Simulation summary

When a defect pair of a Nb substitutional on Hf and a Ca substitutional on Hf (NbHf–CaHf) in monoclinic HfO2 (No. 14) (charge 0, spin 1/2, about C1 symmetry, nucleus: Hf with 7 O at 2.04 to 2.22 Å, 2.21 Å from the atom with the most spin) is calculated with r²SCAN on HSE06 geometries (remark: this charge is never the stable one; the isotropic part lacks core polarization), the ¹⁷⁷Hf Fermi contact hyperfine interaction is -15.1 MHz and the ¹⁷⁷Hf anisotropic hyperfine parameter b (A∥ = a + 2b) is -0.63 MHz. When a S substitutional on O (SO) in alpha-quartz SiO2 (charge 0, C1 symmetry, atom: the defect's S, with 2 Si as neighbours) is calculated with PBEsol at r²SCAN's lattice, the highest single-atom vibrational wavenumber with all other atoms frozen is 470 cm⁻¹. We ran transition-state theory on HSE06-D3(BJ)//r²SCAN+rVV10 on the etch step (*Si)2(*SiH)Si• + BCl3(g) → (*Si)2(*SiH)SiCl + BCl2(g) (the dangling bond taking Cl from BCl3) on Si(100)-(2×1):H with one H per dimer atom (1.18 nm² cell) (remark: this method missed its lab check on barriers; semilocal DFT tends to lower or remove radicals' barriers; the products lie above the transition state) and found that its decadic logarithm of the barrier-crossing frequency per vacant site in s⁻¹ from the gas at 1 Torr and 25 °C is -9.1, its decadic logarithm of the barrier-crossing frequency per vacant site in s⁻¹ from the gas at 1 Torr and 250 °C is -4.2, its decadic logarithm of the barrier-crossing frequency per vacant site in s⁻¹ from the gas at 1 Torr and 600 °C is -1.3, its common logarithm of the rate coefficient in s⁻¹ for crossing the barrier from the adsorbed state at 25 °C is -7.2, its common logarithm of the rate coefficient in s⁻¹ for crossing the barrier from the adsorbed state at 250 °C is 1.6 and its common logarithm of the rate coefficient in s⁻¹ for crossing the barrier from the adsorbed state at 600 °C is 6.3. We ran ωB97M-V//r²SCAN+rVV10 on the reaction Al* + F* + Zn(C2H5)2(g) → Al(C2H5)* + ZnF(C2H5)(g) at a top Al atom (originally bonded to 3 F and 3 O) on fluorinated α-Al2O3(0001), with 10.2 F per nm² (in a rebuilt form of the surface, 1.37 nm² cell) (remark: not checked against measurements; a state may be metastable; the surface has many rebuilt forms, and lower ones may exist) and found that its reaction energy of the ligand's uptake is 0.63 eV.